Simulation summary

1. amorphous InZnO_x (In/Zn = 1/3), O atom (neighbours Zn at 1.84 Å (which has 3 O), Zn at 1.94 Å (4 O), Zn at 1.96 Å (4 O), Zn at 2.24 Å (4 O); 3.4 Å from the defect) at an O vacancy holding one H (charge +1; as H on metal; the missing O was bonded to 4 Zn; nearest metals Zn at 1.9 Å, Zn at 2.0 Å, Zn at 2.1 Å, Zn at 2.7 Å and Zn at 3.4 Å): r²SCAN (remark: not checked against measurements; a learned potential made the glass; without the cell's charged background, about 0.2 eV higher per unit of positive charge; with the core hole its sign may differ) initial-state ΔBE(O 1s) vs. the O mean in the defect-free film 0.29 eV, initial-state oxygen 1s core-electron binding energy minus that of the same atom without the defect 0.48 eV
2. α-quartz SiO<sub>2</sub>(0001) hydroxylated with 9.7 geminal silanols per square nanometre, reaction O-H* + Si2Cl6 → O-Si(SiCl3)Cl2* + HCl (first ligand exchange; SiCl3 = trichlorosilyl), periodic surface cell, 1.44 nm²: ωB97M-V//r²SCAN+rVV10 (remark: not checked against measurements) adsorption energy prior to reaction, negative for binding -0.59 eV, ΔE<sub>rxn</sub> from the separated reactants to the separated products -0.30 eV, energy of reaction from isolated reactants to isolated products, at the best site identified -0.45 eV, reaction energy ΔE, separated reactants → adsorbed products (before desorption) -0.60 eV, energy required to desorb the gaseous product 0.30 eV
3. F<sub>2</sub>/a-HfO<sub>2</sub> (6.7 F nm⁻²), molecular adsorbate, areal density 0.84 nm⁻²: r²SCAN+rVV10 (remark: partly dissociated, with a bond stretched by over 18%; one small patch, and a learned potential made the glass; the surface is metastable, as it has a lower form; at best metastable, as a reacted form is lower in r2SCAN+rVV10) net QTAIM charge of the adsorbate -0.45 e, vacuum-level change caused by the adsorbate 0.35 eV
4. amorphous phase of In-Ga-Zn-O with 10:1:1 cation stoichiometry, O atom (bonded to 2 In and 1 Ga; 3.18 Å from the defect) at an O vacancy (charge 0; the missing O was bonded to 2 In, 1 Ga and 1 Zn; nearest metals In at 1.4 Å, Ga at 1.7 Å, In at 2.5 Å, Zn at 2.6 Å and In at 3.5 Å): r²SCAN (remark: such values missed their lab check; a learned potential made the glass) C_Q(¹⁷O) 5.13 MHz, η<sub>Q</sub> 0.41
5. hexagonal GeO<sub>2</sub>, Ge-site Hf complexed with Ge-site P, charge +1, C1 symmetry, local vibrational mode: the 3rd highest of 9, mainly a stretch of O-P: r²SCAN (remark: its lab check passed, but had no case like this) harmonic wavenumber ν̃ 1066 1/cm, harmonic frequency ω with an O atom 1.55 Å away from the defect's P labeled as ¹⁸O instead of ¹⁶O 1051 1/cm
6. Hf at a Σ = 5 (001) twist boundary in bcc Mo, most open Mo substitutional site, solute coverage 1/0.99 nm⁻²: r²SCAN (remark: this method missed its lab check) E<sub>seg</sub> vs. substitutional solute in bulk Mo (E<sub>seg</sub> < 0: segregation favored) -0.47 eV
7. bare β-Si3N4(0001), Ta atom (in C10H29N5Ta; bonded to 5 N, and to N of the surface) of reacted Ta(NMe2)5 (split into C8H23N4Ta (on N and Si), H (on N) and C2H6N (on Si)), coverage 0.67 per nm²: PBEsol ΔSCF on r²SCAN+rVV10 geometries (remark: not checked against measurements; the surface is metastable, as it has a lower form; other products may be lower; less sure for a transition metal in a compound) Ta 4f7/2 CLS relative to Ta with 5 N neighbors in gaseous Ta(N(CH3)2)5 1.95 eV
8. bare surface of noncrystalline Al<sub>2</sub>O<sub>3</sub>, etch step SF4(g) → F (on 1 Al) + SF3 (on 1 O) (SF4 breaking its S-F bond), supercell cross-section 1.11 nm²: HSE06-D3(BJ)//r²SCAN+rVV10 (remark: one patch of a glass that a learned potential made) calculated thin-slab bandgap (before the etch step, surface states included) 5.36 eV, slab valence band maximum (VBM) including surface states, relative to vacuum, before reaction -8.05 eV, slab conduction band minimum (CBM) including surface states, relative to vacuum, before reaction -2.69 eV, calculated band gap of the thin slab with adsorbed products, including surface states 5.45 eV
9. Si(100)-(2×1), with one F on each dimer atom, N atom (bonded to 2 C and Hf, and to Si of the surface) of intact adsorbed HfCp(NMe2)3, coverage 0.85 per nm²: r²SCAN ΔSCF on r²SCAN+rVV10 geometries (remark: not checked against measurements; partly dissociated, with a bond stretched by over 18%; at best metastable, as a reacted form is lower) N 1s core-level shift (CLS) vs. N bonded to 2 C and Hf in gas-phase CpHf(NMe2)3, averaged over 3 such atoms 2.06 eV, initial-state effect on the N 1s CLBE shift, referenced to N bonded to 2 C and Hf in HfCp(NMe2)3 vapor, mean over 3 such atoms 3.54 eV, core-hole screening contribution to the nitrogen 1s shift relative to N bonded to 2 C and Hf in gaseous HfCp(NMe2)3, mean of 3 such atoms -1.48 eV
10. gas-phase abstraction Rh(MeCp)(chd) + F → Rh(cyclo[C(CH2)CHCHCHCH])(chd) + HF, chd: 1,3-cyclohexadiene: transition-state theory with Eckart tunneling on ωB97M-V//ωB97X-D3(BJ) (remark: not checked against measurements; in ωB97M-V at 300 °C it's limited by collisions, so only an upper bound; overstated, as the saddle lies below the reactants) base-10 logarithm of the limiting high-pressure rate constant k<sub>∞</sub> in cm³ molecule⁻¹ s⁻¹ at 100 °C -9.3, base-10 logarithm of the limiting high-pressure rate constant k<sub>∞</sub> in cm³ molecule⁻¹ s⁻¹ at 200 °C -9.2, base-10 logarithm of the limiting high-pressure rate constant k<sub>∞</sub> in cm³ molecule⁻¹ s⁻¹ at 300 °C -9.2, base-10 logarithm of the limiting high-pressure rate constant k<sub>∞</sub> in cm³ molecule⁻¹ s⁻¹ at 400 °C -9.2
11. the reaction AlCl3* → AlCl2* + Cl* on Al-terminated θ-CuAl2(001) precovered with 2.2 acac per nm², 1.83 nm² cell, acac: acetylacetonate: RPBE//rev-vdW-DF2 (remark: the saddle has no imaginary mode on a rigid slab; the surface itself rearranges; counts from the reactant's rearranged layer; the top may be too high, as its layer is in a higher form than the reactant's; the clean surface's cell may differ in width) ΔE<sub>TS</sub> relative to the clean surface (gas-phase reference for both) 0.91 eV
12. amorphous InZnO_x (In/Zn = 1/2), Zn atom (with a share of the trapped electrons; neighbours O at 1.98, 2.03 and 2.04 Å; nearest metal Zn at 2.35 Å; 2.24 Å from the defect) at interstitial H (charge -1; as a hydroxyl; nearest metals Zn at 2.2 Å, In at 2.5 Å, Zn at 2.5 Å, Zn at 2.6 Å and Zn at 2.7 Å): LAK on r²SCAN geometries (remark: such values missed their lab check; a learned potential made the glass; it may ionize in a larger cell; metals trap two of the electrons, and in HSE06 such forms are almost never as stable as charge +1; includes a lasting rearrangement of the glass) nuclear quadrupole coupling constant C_Q of ⁶⁷Zn -13.0 MHz, η<sub>Q</sub> 0.82